Calculated properties

DFT-HSE06 gives K3Li2CdF9 (P-3m1) a computed VBM–CBM gap of 0.1 eV. DFT-HSE06 gives C12H12B2N4 (P21/c) a computed VBM–CBM gap of 4.0 eV. DFT-r2SCAN predicts that La2RhAuZn (P2_1/m) has a computed VBM–CBM gap of 0.0 eV. DFT-HSE06 predicts that Y2MnCrO6 (P2_1/c) has a computed VBM–CBM gap of 2.5 eV.